Relaxed structures from a DFT study of the reaction SiH3N(CH3)2* → N(CH3)2* + SiH3* on Co/Si-terminated CoSi(100) precovered with 4.3 PF3 per nm²

They can include metastable forms and reference structures, such as a clean host or a free molecule. Learned potentials proposed many of the starting structures, and made any amorphous part.

A slab (Co48F15P5Si48), relaxed in rev-vdW-DF2 with the first 48 atoms held:
116
Lattice="12.4992 0 0 -3.1248 9.3744 0 0 0 25" pbc="T T F"
Co 0 2.219 6
Co 6.25 2.219 6
Co 3.125 5.344 6
Co 9.374 5.344 6
Co 0 8.469 6
Co 6.25 8.469 6
Si 0.983 0 6.055
Si 7.232 0 6.055
Si 4.107 3.125 6.055
Si 10.357 3.125 6.055
Si 0.983 6.25 6.055
Si 7.232 6.25 6.055
Si 4.687 0.58 6.874
Si 10.937 0.58 6.874
Co 2.468 1.562 6.929
Co 8.718 1.562 6.929
Si 1.562 3.704 6.874
Si 7.812 3.704 6.874
Co -0.657 4.687 6.929
Co 5.593 4.687 6.929
Si -1.562 6.829 6.874
Si 4.687 6.829 6.874
Co 2.468 7.812 6.929
Co 8.718 7.812 6.929
Co 4.687 2.468 8.21
Co 10.937 2.468 8.21
Co 1.562 5.593 8.21
Co 7.812 5.593 8.21
Co -1.562 8.718 8.21
Co 4.687 8.718 8.21
Si 0.58 1.562 8.264
Si 6.829 1.562 8.264
Si 3.704 4.687 8.264
Si 9.954 4.687 8.264
Si 0.58 7.812 8.264
Si 6.829 7.812 8.264
Co 5.344 0 9.139
Co 11.594 0 9.139
Si 3.125 0.983 9.084
Si 9.374 0.983 9.084
Co 2.219 3.125 9.139
Co 8.469 3.125 9.139
Si 0 4.107 9.084
Si 6.25 4.107 9.084
Co -0.906 6.25 9.139
Co 5.344 6.25 9.139
Si 3.125 7.232 9.084
Si 9.374 7.232 9.084
Co 0.016 2.227 10.425
Co 6.259 2.225 10.426
Co 3.136 5.346 10.425
Co 9.389 5.346 10.419
Co 0.016 8.457 10.413
Co 6.263 8.472 10.421
Si 7.233 0.008 10.49
Si 4.112 3.127 10.5
Si 10.36 3.139 10.489
Si 0.985 6.251 10.502
Si 7.238 6.254 10.492
Si -2.137 9.371 10.48
Si 4.7 0.565 11.306
Si 10.953 0.574 11.288
Co 2.485 1.529 11.288
Co 8.706 1.562 11.34
Si 1.578 3.691 11.298
Si 7.83 3.688 11.303
Si -1.548 6.813 11.299
Si 4.705 6.819 11.294
Co 2.465 7.813 11.343
Co 8.711 7.821 11.339
Co -0.658 4.69 11.355
Co 5.588 4.691 11.353
Co 4.729 2.447 12.626
Co 10.965 2.451 12.585
Co 1.612 5.588 12.623
Co 7.86 5.565 12.601
Co -1.515 8.697 12.587
Co 4.732 8.698 12.596
Si 0.599 1.522 12.833
Si 6.843 1.486 12.892
Si 3.736 4.631 12.904
Si 9.969 4.615 12.892
Si 0.59 7.753 12.889
Si 6.859 7.754 12.871
Si 3.178 0.915 13.413
Si 9.466 0.874 13.411
Co 2.199 3.042 13.406
Si 6.328 4.016 13.439
Si 3.216 7.138 13.427
Si 9.438 7.155 13.424
Si 0.095 4.013 13.454
Co 8.5 9.282 13.547
Co 8.479 2.975 13.57
Co -0.919 6.134 13.557
Co 5.379 6.143 13.552
Co 2.226 9.23 13.563
P 11.976 0.243 15.56
P 8.645 2.967 15.634
P -0.868 6.253 15.624
P 5.592 6.373 15.59
P 2.244 9.366 15.628
F 11.815 1.714 16.12
F -2.2 9.36 16.14
F 7.011 6.164 16.248
F 5.291 7.79 16.223
F 6.443 0.909 16.329
F 9.763 3.843 16.32
F -0.1 7.456 16.297
F 4.112 0.579 16.389
F 8.98 1.625 16.406
F 10.279 6.436 16.425
F 7.437 3.433 16.539
F -0.235 5.107 16.508
F 2.472 8.089 16.529
F 4.745 5.502 16.597
F 8.034 8.87 16.678
